Calculated properties

1. T-phase (P42/nmc) ZrO2 (101) film with 6 layers of metal ions and vacuum on both sides, indexed to 3.6 Å × 3.6 Å × 5.2 Å, uncovered surfaces, 1 Ce for Zr per 45 Å² of cell area, dopants mid-slab: LDA on r2SCAN+rVV10 geometries (remark: not checked against measurements) solution energy (taking up fluorite CeO2 and giving off monoclinic ZrO2) 0.287 eV per Ce, magnitude of the change on doping in the vacuum-level step 0.01 eV
2. gaseous ZnCl(hmds), name: (bis(trimethylsilyl)amido)chlorozinc: binary-encounter-Bethe (BEB) theory on G0W0 levels//ωB97X-D3(BJ) (remark: not checked against measurements) total electron-impact ionization cross section at 70 eV 33.7 Å², total electron-impact ionization cross section at 100 eV 32.6 Å², total electron-impact ionization cross section at 200 eV 25.9 Å², total electron-impact ionization cross section at 500 eV 15.3 Å², total electron-impact ionization cross section at 1000 eV 9.39 Å²
3. CH3CHOH adsorbed on Mo(110) precovered with 1.7 C6H6 per nm², 1.75 nm² cell: optB88-vdW//rev-vdW-DF2 (remark: the same calculation in rev-vdW-DF2 missed its lab check on clean surfaces) formation energy (against CH4(g), H2O(g) and H2(g)) 1.25 eV
4. missing O atom with F added, near the boundary of amorphous HfO2 on amorphous SiO2, 1.5 Å into the a-SiO2 from interface 1: HSE06 hybrid DFT (remark: one site in one model; not checked against measurements) passivation reaction energy (negative if exothermic) exchanging atoms with F2 molecules (Fermi level at mid-gap of amorphous HfO2) -4.85 eV, passivation reaction energy (negative if exothermic) from HF, releasing 1/2 H2 (Fermi level at mid-gap of amorphous HfO2) -1.94 eV
5. w-AlN, P-on-Al substitution, net spin moment: 1 μB for charge -1, 0 μB for charge -2: HSE06 hybrid DFT (remark: one charge is never the lowest (negative U); such values missed their lab check) relaxation energy (charge -1, from the geometry of charge -2) 0.90 eV, Huang Rhys factor (charge -1, from the geometry of charge -2) 15, effective phonon energy (charge -1, along the -1/-2 configuration coordinate) 51 meV, relaxation energy (charge -2, from the geometry of charge -1) 0.97 eV, Huang Rhys factor (charge -2, from the geometry of charge -1) 17, effective phonon energy (charge -2, along the -1/-2 configuration coordinate) 52 meV
6. hydroxylated α-cristobalite SiO2(101) (single silanols, 4.9 OH/nm²), C atom (bonded to 3 H and C; one of 6 alike) of intact adsorbed La(iPrCp)3, coverage = 0.61/nm2: PBEsol ΔSCF on r2SCAN+rVV10 geometries (remark: not checked against measurements) core-level C 1s binding-energy shift (relative to C bonded to 3 H and C in gaseous La(iPrCp)3, a mean over 6 such atoms) -0.42 eV
7. reaction Ir(CH2CHCHCH2)(Cp)* → Ir(CH2CHCCH2)(Cp)* + H* on Ir(111) precovered with 7.4 O per nm², slab area 1.61 × 10⁻¹⁴ cm² per cell: RPBE//rev-vdW-DF2 energy of the transition state less that on the clean surface, both relative to the gas 0.34 eV
8. Ga-Zn-O in the amorphous phase (Ga:Zn at. ratio 1:1), O atom (bonded to 3 Ga at 1.86 to 1.94 Å), undefected host, quenched structure no. 4: r2SCAN meta-GGA (remark: such values missed their lab check; a learned potential made the glass) quadrupole coupling C_Q of ¹⁷O 5.69 MHz, field-gradient asymmetry η 0.12
9. MgO (space group Fm-3m), Cu on Mg's site, net spin 2 μB at charge +1 and 1 μB at charge 0: HISS (remark: such barriers missed their lab check, and real ones can be far lower) classical capture barrier from the configuration-coordinate curves (hole capture at charge 0) 0.04 eV, Marcus capture barrier (hole capture at charge 0) 0.02 eV
10. the reaction N2H4* → 2 NH2* on Ru(10-15) precovered with 8.9 NH per nm², 1.35 nm² cell: r2SCAN+rVV10//rev-vdW-DF2 (remark: the same calculation in rev-vdW-DF2 missed its lab check on clean surfaces' barriers; the layer rearranges into a higher form than its reference, and a lower one may exist; any barrier to entering the layer is left out) energy of the transition state relative to the gas-phase reactant -0.56 eV
11. amorphous Ga-Zn oxide (Ga:Zn = 2:1), O atom (bonded to 2 Ga and 2 Zn; 3.29 Å from the defect) at an O vacancy holding two H (charge +2; as one H on metal and a hydroxyl; the missing O was bonded to 2 Ga and 2 Zn; nearest metals Ga at 1.7 Å, Ga at 2.3 Å, Zn at 2.4 Å, Zn at 2.5 Å and Ga at 3.5 Å): LAK on r2SCAN geometries (remark: such values missed their lab check; a learned potential made the glass) quadrupole coupling C_Q of ¹⁷O -2.31 MHz
12. Ga-Zn-O in the amorphous phase (Ga:Zn at. ratio 5:1), O atom (of a hydroxyl; neighbours Ga at 1.90 Å (which has 4 O), Ga at 1.90 Å (4 O); H at 0.969 Å; 0.97 Å from the defect) at interstitial H (charge +1; as a hydroxyl; nearest metals Ga at 2.5 Å, Ga at 2.5 Å, Ga at 2.8 Å, Zn at 3.1 Å and Zn at 3.3 Å): r2SCAN ΔSCF (remark: a learned potential made the glass; without the cell's charged background, about 0.2 eV higher per unit of positive charge) core-level O 1s binding-energy shift (relative to its element's mean in the defect-free film) 2.09 eV
13. B substituting for Si at the coincidence NiSi2–TiN interface (Si-terminated NiSi2(111), N-terminated TiN(111)), substituting at the Si site of greatest compression, areal density one solute per 0.88 nm², 7:12 cell matching, rotation angle 10.9°, TiN in-plane strains of -2.8% and -2.8%: r2SCAN meta-GGA (remark: not checked against measurements; an idealized interface, with no sites tried inside the TiN) segregation energy from a substitutional site in bulk NiSi2 (negative if bound) -0.81 eV
14. In-Ga-O in the amorphous phase (In:Ga at. ratio 1:2), Ga atom (bonded to 5 O; 3.83 Å from the defect) at an O vacancy (charge 0; the missing O was bonded to 1 In and 3 Ga; nearest metals Ga at 1.6 Å, Ga at 1.7 Å, Ga at 2.3 Å, In at 2.7 Å and Ga at 3.2 Å): HSE06 on r2SCAN geometries (remark: such values missed their lab check; a learned potential made the glass) quadrupole coupling C_Q of ⁷¹Ga -20.3 MHz
15. Ti-O bond scission by aqueous HF2⁻ in Ti(OH)3-OSi(OH)3 (a model cluster for Ti silicate), 3 additional explicit H₂O, etchant at 1 mol L⁻¹, path starting with binding of the new group at the metal center: r2SCAN-D4/SMD//B3LYP-D4 (remark: this method missed its lab check; includes the metal's uptake of water; the metal may hold too few waters; forms with a further bridge, which can be much lower, were left out) Gibbs energy of the third transition state relative to the separated reactants (H transfer, 25 °C) -46.4 kJ/mol
16. Ti substituting for Al at the coincidence interface of Al3Sc(111) with N-terminated TiN(111), Γ = 1/0.87 atoms/nm², 1:4 interface supercell, twisted by 0°, TiN lattice strained -3.4% and -3.4%: r2SCAN meta-GGA (remark: not checked against measurements; an idealized interface, with no sites tried inside the TiN; the conductor would break within itself first) free-surface segregation energy from a substitutional site in bulk Al3Sc (negative if bound) (solute on the TiN fracture surface) -3.89 eV
17. bare W(110), O atom (in C8H10O2Ru; bonded to C, and to W of the surface) of the adsorbed product of the step Ru(dmbd)(CO)3 → Ru(dmbd)(CO)2* + CO* (dmbd = 2,3-dimethylbutadiene), coverage 0.88 per nm²: RPBE ΔSCF on r2SCAN+rVV10 geometries (remark: its lab check passed, but had no case like this; the product may have lower forms) core-level O 1s binding energy (from the Fermi level, calibrated to one measured line) 530.71 eV
18. α-Al2O3 (space group R-3c), interstitial O next to interstitial O, charge +2, C1 symmetry, local vibrational mode: the highest of 2, mainly a stretch of O-O: RPBE at r2SCAN's lattice (remark: its lab check passed, but had no case like this) harmonic wavenumber 1079 cm-1
19. diamond cubic Si (space group Fd-3m), Pt on Si's site next to Zn on Si's site, charge -1, spin 1/2, about Cs symmetry, nucleus: Si with 1 Pt at 2.34 Å and 3 Si at 2.35 to 2.36 Å, 2.34 Å from the atom with the most spin: PBEsol on HSE06 geometries (remark: sensitive to the k-mesh; rough, as it's sensitive to the k-mesh; the isotropic part lacks core polarization) isotropic ²⁹Si hyperfine coupling a -16.9 MHz, axial ²⁹Si hyperfine coupling b (A∥ = a + 2b) -9.46 MHz
20. gas-phase reaction Co(Me-amd)2 → CoH(Me-amd) + CH3NC(CH3)NCH2, Me-amd: N,N'-dimethylacetamidinate: transition-state theory on r2SCAN-D4//ωB97M-V with Lindemann falloff (remark: the same calculation in ωB97M-V missed its lab check on main-group rates; the saddle lies below the separated products; a ground state's spin is unsure; a bond opens before this saddle, over an unknown barrier) log10 of an upper bound on the rate constant in s⁻¹ (300 °C, in 100 Pa of N2) -4.3
21. the reaction CH3OH* → CH2OH* + H* on Rh(111) precovered with 1.3 hfac per nm², 1.57 nm² cell, hfac: hexafluoroacetylacetonate: optB88-vdW//rev-vdW-DF2 (remark: the same calculation in rev-vdW-DF2 missed its lab check on clean surfaces' barriers; any barrier to entering the layer is left out) energy of the transition state relative to the gas-phase reactant -0.35 eV
22. thermal ALD process for CoSi2 with Co(CO)3(NO) as the first precursor and SiH2Cl2 as the second reactant on Si-terminated CoSi2(111), doses: 10 Pa for 2 s then 100 Pa for 10 s, with 5 s purges: a mean-field microkinetic model on r2SCAN+rVV10//rev-vdW-DF2 (worse than guessing on published processes) (remark: this model missed its lab check; the model has no sink for the precursor's carbon, so any that stays limits growth; some by-products' volatility is assumed; saturation is unsure, as dense layers rebuild the surface; no growth of CoSi2, with solid Si3N4 favoured; that may be false, as this functional puts deposition too far uphill) net Co growth per cycle (100 °C) 0.00 atoms/nm², net Si growth per cycle (100 °C) 0.00 atoms/nm², net Co growth per cycle (300 °C) 0.00 atoms/nm², net Si growth per cycle (300 °C) 0.00 atoms/nm²
23. CdCl2 on GaSe (antiparallel heterobilayer, AbbA CbA stacking), site order bottom to top, uppercase = anion, coherently strained layers: HSE06-D3(BJ) on r2SCAN+rVV10 geometries (remark: not checked against measurements; sensitive to the layer spacing, which this method didn't relax) energy relative to AbbA BaC stacking -1.85 meV per unit cell
24. unpassivated germanium (100) in the p(2×2) tilted-dimer structure, C atom (in C2H5; bonded to 2 H and C, and to Ge of the surface) of reacted AlEt3 (split into C4H10Al (on Ge) and C2H5 (on Ge)), coverage = 0.78/nm2: r2SCAN on r2SCAN+rVV10 geometries (remark: other products may be lower) Bader charge of C (ground state) -0.35 e, Bader charge of C (with the core hole, counting its charge) -1.18 e, adsorbate's gain of Bader electrons with the core hole (which overstates the charge transfer) 0.45